| crystal | space group | method | optical index n | birefringence δ |
|---|---|---|---|---|
| GeB₂As₄O₁₁ | C2 | HSE06, of the electrons alone, at long wavelengths | 1.428 | 0.136 |
| Na₃Sm₅Rh₅Ta₃O₂₄ | P2₁/m | r²SCAN, of the electrons alone, at long wavelengths | 2.635 | 0.046 |
| yttrium tungstate (Y₂W₃O₁₂) | C2/c | r²SCAN0, of the electrons alone, at long wavelengths | 1.715 | 0.039 |
| BiVO₃ | P2₁/c | HSE06, on the structure from r²SCAN+U, of the electrons alone, at long wavelengths | 2.546 | 0.048 |
| Ac₂CuSbTe₅ | Pnma | r²SCAN, of the electrons alone, at long wavelengths | 3.846 | 0.310 |